Computed values

[r2SCAN+rVV10] amorphous Ta2O5 film surface with an areal OH density of 4.7/nm², reaction [C4H9S]* + Ru(EtCp)2 → EtCp* + [C4H9S]Ru(EtCp) (Ru(EtCp)2 = bis(ethylcyclopentadienyl)ruthenium) at a full inhibitor layer of butanethiol (bound by BuSH + OH* → C4H9S* + H2O; 3.1 per nm²), 1.27 nm² cell (remark: not checked against measurements; from a constrained structure, not a true saddle; one patch of a glass that a learned potential made; the slab has a lower form): energy of the transition state with respect to the separated reactants = 2.18 eV, surface reaction barrier starting from the adsorbed state = 3.02 eV
[ωB97X-D3(BJ)] gaseous AlMe2(NMe3), name: dimethyl(trimethylamine)aluminium: zero-point vibrational energy (ZPVE) = 5.322 eV